{"compound": "reaction Ru(EtCp)(dmpd)* → Ru(cyclo[C(CHCH3)CHCHCHCH])(dmpd)* + H* on Ru(0001) precovered with 1.3 (EtCp) per nm²", "system": "1.59 nm² cell, dmpd: 2,4-dimethylpentadienyl", "method": "harmonic transition-state theory on optB88-vdW//rev-vdW-DF2", "remark": "the same calculation in rev-vdW-DF2 missed its lab check on clean surfaces' barriers; any barrier to entering the layer is left out; may be too fast, as any rise to the separated fragments isn't counted", "base-10 logarithm of the reaction probability per incident gas molecule at 300 °C, if not blocked by the layer": 0.0}
{"compound": "I-transfer step from adsorbed AlHI₂ to the Mo(110) surface, AlHI₂* → AlHI* + I*", "method": "harmonic transition-state theory on r2SCAN+rVV10//rev-vdW-DF2", "remark": "the same calculation in rev-vdW-DF2 missed its lab check on barriers", "log10 of the probability of reaction per surface impingement from the gas at 300 °C": 0.0}